DFT results

Compound, System, Theory, Remark, "Infrared intensity (per cell, field normal to the surface) [km/mol]"
a-InGaZnO4 surface at a coverage of 6.9 OH/nm², "band of the bend of OH bonded to Ga and In (mixed with the antisymmetric deformation of SiH3 bonded to O; the higher in wavenumber of 2 such; 2 modes per cell) at the reacting site before the step O-H* + O-SiH3* → (O)2SiH2* + H2 (earlier: SiH3(NiPr2) binds at O-H and loses NiPr2 as HNiPr2), 1.2 nm² cell", rev-vdW-DF2, "not checked against measurements; one small patch, and a learned potential made the glass", 23